When W₄ReB₂P(1 1 1) (I4/mcm, No. 140) is calculated with DFT-r2SCAN, the electron work function is 4.57 eV. We ran DFT-PBEsol on intermetallic Sc₂Hf₃(1 0 0) (Cmcm, No. 63) and found that its electron work function is 3.08 eV. We ran DFT-r2SCAN on intermetallic La₃Ni₂Cu₉(0 0 1) (Immm, No. 71) (no spin) and found that its electron work function is 2.96 eV. We ran DFT-r2SCAN on the (10-11) surface of MgFe6Ge6 (P6/mmm) and found that its electron work function is 4.19 eV. When A15 Ti₃Pt(2 1 0) is calculated with DFT-r2SCAN, the electron work function is 3.94 eV. We ran RPBE on eta2-CuAl(0 1 0) and found that its electron work function is 4.52 eV. We ran DFT-r2SCAN on ordered PdTe₁.₅Se₀.₅(0001) (P3̄m1, No. 164) and found that its electron work function is 4.80 eV. When FeSiB(1 1 2̄) (C2/m, No. 12) is calculated with DFT-r2SCAN, the electron work function is 4.80 eV. When intermetallic LiIr₄Al₃(1 1 6) (I4/mmm, No. 139) is calculated with r2SCAN+rVV10, the electron work function is 4.59 eV. We ran DFT-r2SCAN on the (210) surface of MgNbIrZn (F-43m) and found that its electron work function is 3.66 eV. We ran DFT-r2SCAN on the (010) surface of PdBi2 (Pnnm) and found that its electron work function is 4.28 eV. We ran DFT-PBEsol on a (3 1 1) slab of ZrRuB (zirconium ruthenium boride) (Pmma, No. 51) and found that its electron work function is 4.13 eV. We ran DFT-r2SCAN on a (101̄4) slab of Mo₅N₃ (molybdenum nitride) (P6₃/mmc, No. 194) and found that its electron work function is 4.52 eV. We ran r2SCAN+rVV10 on a (0 4 1) slab of InTe₃ (indium telluride) (Cmcm, No. 63) and found that its electron work function is 5.26 eV. We ran DFT-r2SCAN on a (1 1 2) slab of UCo₂B₂ (uranium cobalt boride) (I4/mmm, No. 139) and found that its electron work function is 3.61 eV. When the (10-12) surface of V9N4 (R-3m) is calculated with DFT-r2SCAN, the electron work function is 3.81 eV.